CFSr [No. 12] by HSE06 -> shortest distance between two atoms 1.246 Å
Y5CS5 [C2/m] by r²SCAN -> shortest distance between two atoms 2.515 Å
Sr5SnSe6 [C2/m] by r²SCAN -> shortest distance between two atoms 3.094 Å
Co2Pt2Ni3 [C2/m] by PBEsol -> shortest distance between two atoms 2.499 Å
Sb5Sc6Te [No. 12] by r²SCAN -> shortest distance between two atoms 2.895 Å
Ru2Co2NiSi10 [C2/m] by r²SCAN -> shortest distance between two atoms 2.245 Å
C5Hf6O [No. 12] by r²SCAN -> shortest distance between two atoms 2.248 Å
Cs3IrF6 [C2/m] by HSE06 -> shortest distance between two atoms 2.015 Å
SnZnGe2O6 [C2/c] by PBEsol -> shortest distance between two atoms 1.734 Å
NiO4W [No. 13] by PBEsol (remark: not the ground state) -> shortest distance between two atoms 1.814 Å
TaTi2 [No. 191], (10-11) surface, t_film = 4.5 Å by r²SCAN (remark: doubtful: the cells may differ in a second way, such as a distortion that only some of them made, so their differences needn't come from the stated change) -> shortest distance between two atoms 2.568 Å
AsPd3Se [No. 12] by PBEsol -> shortest distance between two atoms 2.381 Å